Calculated properties

Q: What does DFT-PBEsol give for Ag2SiS3 in Cmc21?
A: The min. optical phonon freq. at Γ (imag. as negative) is 30.59 cm-1, the average electronic part of the relative permittivity is 7.496 and the polarization-averaged long-wavelength refractive index is 2.738.

Task: estimate the DFT-r2SCAN result for Al4AsSb3 in P-4m2, #115 (-1% uniaxial strain along [100]).
Answer: min. optical phonon freq. at Γ (imag. as negative) 62.85 cm-1, average lattice thermal conductivity at 300 K 40.48 W/(m·K), κ_lat ⊥ c at 300 K 43.56 W/(m·K), lattice thermal conductivity parallel to c (300 K) 34.34 W/(m·K) and average κ_L at 300 K (isotopically pure) 41.73 W/(m·K)

Task: estimate the DFT-PBEsol result for AuInSn in P63mc.
Answer: min. optical phonon freq. at Γ (imag. as negative) 34.30 cm-1, ρ_ph(300 K) in the ab plane 18.64 uOhm cm, phonon-limited resistivity along the c axis at 300 K 26.31 uOhm cm, λ_e-ph 0.865 and electron MFP at 300 K 5.204 nm

Task: estimate the SevenNet-l3i5+D3(BJ) (machine-learned potential) result for AlLuY2O6 in R-3, #148.
Answer: min. optical phonon freq. at Γ (imag. as negative) 123.3 cm-1

Q: What does DFT-HSE06 give for Mo4W5 in P-3m1 (+4.5% shear strain between [1-100] and [0001])?
A: The min. optical phonon freq. at Γ (imag. as negative) is 122.3 cm-1.

Q: What does DFT-PBEsol give for ZnHg2Cd2Se5 in R3m, #160 (+2.4% biaxial strain in the (10-10) plane)?
A: The min. optical phonon freq. at Γ (imag. as negative) is 20.72 cm-1.

Q: What does CHGNet 0.3.0 (machine-learned potential) give for Si3C in Imm2, #44 (-1.5% biaxial strain in the (001) plane)?
A: The min. optical phonon freq. at Γ (imag. as negative) is -44.74 cm-1.

Task: estimate the PET-OMat-S (machine-learned potential) result for HgZnS2 in Cm.
Answer: min. optical phonon freq. at Γ (imag. as negative) 25.39 cm-1